Calculated properties

formula	space group	theory	lowest q = 0 optical phonon frequency ν_opt (minus sign if imaginary) [cm^-1]
RuNi2Al3	P-3m1	MACE-MPA-0 (machine-learned potential)	144.1